{"formula": "Ta-Mo-Ni compound Ta10Mo2Ni7", "sg": "Cmmm, #65", "xc": "r2SCAN meta-GGA", "magnetic moment [Bohr magnetons per atom]": 0.00}
{"formula": "Li9Ti2Ag7", "sg": "P4mm", "xc": "r2SCAN meta-GGA", "magnetic moment [Bohr magnetons per atom]": 0.00}
{"formula": "rubidium lanthanum hydride Rb3La2H6", "sg": "P-3m1, #164", "xc": "DFT (PBE)", "magnetic moment [Bohr magnetons per atom]": 0.00}
{"formula": "Zr-Sn compound Zr3Sn", "sg": "Pm-3m, #221", "xc": "r2SCAN meta-GGA", "magnetic moment [Bohr magnetons per atom]": 0.00}
{"formula": "Li2PbO3", "sg": "Immm", "xc": "r2SCAN meta-GGA", "magnetic moment [Bohr magnetons per atom]": 0.00}
{"formula": "yttrium manganese hydride YMn2H6", "sg": "F-43m, #216", "xc": "r2SCAN meta-GGA", "magnetic moment [Bohr magnetons per atom]": 0.00}
{"formula": "h-LiMnBO3", "xc": "r2SCAN meta-GGA", "magnetic moment [Bohr magnetons per atom]": 0.00}
{"formula": "calcium iron oxide CaFeO3", "sg": "R3, #146", "xc": "r²SCAN+U", "magnetic moment [Bohr magnetons per atom]": 0.80}
{"formula": "lanthanum osmium iridium boride LaOs2Ir4B2", "sg": "I4/mmm, #139", "xc": "DFT (PBE)", "magnetic moment [Bohr magnetons per atom]": 0.00}
{"formula": "silver iron tin selenide Ag2FeSnSe4", "sg": "I-42m, #121", "xc": "r2SCAN meta-GGA", "magnetic moment [Bohr magnetons per atom]": 0.00}
{"formula": "Nb3B2C", "sg": "Cmmm", "xc": "r2SCAN meta-GGA", "magnetic moment [Bohr magnetons per atom]": 0.00}
{"formula": "Lu5Si6O17I5", "sg": "Fmmm, #69", "xc": "r²SCAN+rVV10", "magnetic moment [Bohr magnetons per atom]": 0.00}
{"formula": "In-Bi compound In2Bi", "sg": "R-3m, #166", "xc": "r2SCAN meta-GGA", "magnetic moment [Bohr magnetons per atom]": 0.00}
{"formula": "Nb3SI7", "sg": "P3m1, #156", "xc": "r²SCAN+D3", "magnetic moment [Bohr magnetons per atom]": 0.00}
{"formula": "Na2MnTeO6", "sg": "P-31c, #163", "xc": "r2SCAN meta-GGA", "magnetic moment [Bohr magnetons per atom]": 0.00}
{"formula": "KMnO4", "sg": "Pnma", "xc": "r²SCAN+U", "magnetic moment [Bohr magnetons per atom]": 0.00}
{"formula": "cobalt ruthenium iodide CoRuI5", "sg": "C2/m, #12", "xc": "r²SCAN+U+rVV10", "remark": "the magnetic order is undecided", "magnetic moment [Bohr magnetons per atom]": 0.29}
{"formula": "tetragonal KN3", "xc": "DFT (PBEsol)", "magnetic moment [Bohr magnetons per atom]": 0.00}
{"formula": "Re3O8", "sg": "Cmmm", "xc": "DFT (PBE)", "magnetic moment [Bohr magnetons per atom]": 0.00}
{"formula": "β-Ag2Te", "sg": "P21/c", "xc": "r2SCAN meta-GGA", "magnetic moment [Bohr magnetons per atom]": 0.00}
{"formula": "Mn2FeGe", "sg": "F-43m", "xc": "r2SCAN meta-GGA", "magnetic moment [Bohr magnetons per atom]": 0.00}
{"formula": "Fe-Ni-Be compound FeNiBe2", "sg": "P4/mmm, #123", "xc": "r2SCAN meta-GGA", "magnetic moment [Bohr magnetons per atom]": 0.53}
{"formula": "lithium copper nitride Li2CuN", "sg": "P63/mmc, #194", "xc": "r²SCAN+rVV10", "magnetic moment [Bohr magnetons per atom]": 0.00}
{"formula": "NaMgAgC4", "sg": "R3m", "xc": "r2SCAN meta-GGA", "magnetic moment [Bohr magnetons per atom]": 0.00}